DFT results

The (110) surface of cobalt (Co) in Fm-3m (film 8.6 angstroms in thickness) was studied in WC, where its work function equals 4.55 eV. As measured, Co (fcc, Fm-3m) has a work function of 5 eV.
A Sn atom occupying a Sb lattice site (SnSb) in a sheet of aluminum antimonide (AlSb) (sublattice concentration 1/18) was studied in DFT (PBEsol), where its work function equals 4.10 eV.
ordered Sc<sub>0.8</sub>Al<sub>0.2</sub>N (100) in C2/m (film 9.0 angstroms in thickness) was studied in optB88-vdW, where its work function equals 3.10 eV.
Within DFT (PBE), ordered CoGe<sub>0.5</sub>Si<sub>0.5</sub> (001) in P2<sub>1</sub> (film 9.1 angstroms in thickness) is found to have a work function of 4.52 eV.
The (11-20) surface of alpha-NiS in P63/mmc (6.8 Å film) was studied in r2SCAN meta-GGA, where its work function equals 5.06 eV.
Within DFT (PBE), the (010) surface of PtPdSi2 in P21/m (7.1 Å film) is found to have a work function of 4.74 eV.
Within DFT (PBE), As substituting for Te (site 1 of 6) in a sheet of BiSb3Te6 (1 in 12) is found to have a work function of 5.00 eV.
Within r²SCAN+D4, ordered Sr<sub>0.5</sub>Ca<sub>0.5</sub> (110) in P4/mmm (film 14.4 angstroms in thickness) is found to have a work function of 2.67 eV.
A free-standing 2D crystal of ordered W<sub>0.5</sub>Mo<sub>0.5</sub>Te<sub>2</sub> in Pm (number of layers: 2) was studied in DFT-LDA, where its work function equals 4.69 eV.
Within DFT (PBEsol), NaCl-type lutetium bismuthide (001) (film 6.1 angstroms in thickness) is found to have a work function of 4.13 eV.
A slab cut parallel to the (100) plane of TiHfGeSi<sub>3</sub> (slab thickness of about 9 Å, indexed in the ordered cell, Ge atoms nearest the surface replaced with Sn) was studied in DFT (PBEsol), where its work function equals 4.11 eV.
ordered Ta<sub>0.5</sub>Nb<sub>0.5</sub>C (11-20) in R-3m (film 7.9 angstroms in thickness) was studied in DFT (PBEsol), where its work function equals 3.99 eV.